Simulation summary

When the reaction IrCp(CO)* → Ir(CO)* + (Cp)* on Ir(211) is calculated with rev-vdW-DF2 (remark: this method missed its lab check; no saddle, as the path falls straight to the products), the proposed-path barrier height above the adsorbed initial state is 0.37 eV. When an O atom (bonded to 2 In and 2 Zn; 3.36 Å from the defect) at interstitial H (charge -1; as H on metal; nearest metals Zn at 1.7 Å, In at 2.0 Å, Zn at 2.4 Å, Ga at 3.2 Å and In at 3.2 Å) in amorphous oxide with a metal composition of In:Ga:Zn = 4:2:3 is calculated with DFT (r2SCAN) (remark: such values missed their lab check; a learned potential made the glass; usually not the lowest form at this charge), the ¹⁷O quadrupolar coupling constant C_Q is 2.23 MHz and the ηQ is 0.35. We ran ωB97M-V/C-PCM//B3LYP-D4 on the aqueous cleavage of the Si-C bond of SiF-CH2 at a corner of the cage Si4(CH2)6, whose other corners bear H (a cluster model of SiC) by OH⁻ (plus 3 explicit H2O, etchant conc. 1 M, proceeding associatively) (remark: this method missed its lab check; the change with temperature is unreliable) and found that its log10(k_Eyring/s⁻¹) per bond at 80 °C with 1 mol/L etchant is -4.9. When the gas-phase ion-pair formation e⁻ + Nb(O)Me2 → NbMe2⁺ + O⁻ + e⁻ is calculated with r²SCAN-D4//ωB97X-D3(BJ) (remark: not checked against measurements), the thermodynamic threshold energy at 0 K is 12.98 eV. When gaseous Y(EtCp)2 (name: bis(ethylcyclopentadienyl)yttrium) is calculated with ωB97X-D3(BJ), the Hirshfeld charge q(Y) is 0.31 e, the Hirshfeld charge on each ethylcyclopentadienyl ligand is -0.15 e, the Hirshfeld spin population on the Y atom is 0.83 and the Hirshfeld spin population on each ethylcyclopentadienyl ligand is 0.09. We ran DFT (r2SCAN) on interfacial S in the Ir(111)/bcc-Ta(110) coincidence-lattice supercell (solute coverage 1 atom per 0.77 nm², 6:5 coincidence cell, 19.5° rotation, Ta strained 0.8% and -1.3%) (remark: not checked against measurements; an idealized interface, with no sites tried inside the Ta) and found that its segregation energy at the most stable site, relative to a substitutional site in bulk Ir (negative = favorable segregation) is -1.58 eV. When a F(O) center in rutile (TiO2) (charge 0, spin 1/2, about Cs symmetry, nucleus: O with 3 Ti at 1.90 to 2.04 Å, 2.04 Å from the atom with the most spin) is calculated with PBEsol on HSE06 geometries (remark: the sign means little, as η is near 1), the electric quadrupole interaction constant eQV_zz/h of O-17 is 1.12 MHz. When F on O's site in a stack of amorphous HfO2 between Pt(111) electrodes (site in the amorphous HfO2 film with 4 Hf bonds, 9.0 Å from the electrode's outermost plane at interface 1, 9.9×10¹³ cm⁻²) is calculated with DFT (r2SCAN) (remark: one site in one model; the charge is unsure), the defect charge state in electronic equilibrium with the electrode is 1 e. When a surface Ru atom (bonded to 2 H and 9 Ru, and to Br of the adsorbate; level with the adsorbate-free surface's top heavy atom; one of 3 alike) beside adsorbed atomic Br on Ru(0001) fully covered with fcc-site H (at a coverage of 0.99/nm²) is calculated with r²SCAN ΔSCF on r²SCAN+rVV10 geometries (remark: a bond of the surface opens), the EB(Ru 3d5/2) (EF = 0, calibrated to one experimental line) is 279.84 eV, the ΔEB(Ru 3d5/2) relative to the substrate line is -0.15 eV, the Ru 3d5/2 core-level shift excluding final-state screening, relative to the same line of the substrate is -0.09 eV and the ΔBE_final(Ru 3d5/2) vs. substrate peak is -0.06 eV. We ran DD-r²SCAN on Hf on Si's site next to interstitial H in α-quartz SiO2 [P3221] (net spin 0 μB at charge +1 and 1 μB at charge 0) (remark: one charge is never the lowest (negative U); such barriers missed their lab check, and real ones can be far lower) and found that its Marcus-theory energy barrier to electron capture, initial charge +1 is 0.26 eV. We ran PBE0-D3(BJ) on r²SCAN+rVV10 geometries on the reaction Si-Si + HF → Si-F + H-Si of one molecule with one Si-Si bond in x = 1.75 composition of a-SiOₓ modeled by Si40O70 (for one 2.32 Å bond taken as typical, between an attacked Si with 3 O and 1 Si nearest neighbours and a leaving Si with 3 O and 1 Si at 104°, 114° and 115° to the bond) (remark: the same calculation in r2SCAN+rVV10 missed its lab check on reaction energies; the glass is a bond-switching model) and found that its energy of the product minus that of the free molecule plus the empty glass is -0.68 eV. We ran HISS on the F_O defect in a-In-Ga-Zn-O with a cation ratio of In:Ga:Zn = 1:2:1 (averaged over sites) (remark: a learned potential made the glass; not checked against measurements; some of its traps are shallow in r2SCAN, and may ionise in a larger cell) and found that its transition level (+/-) below Ec is -0.27 eV.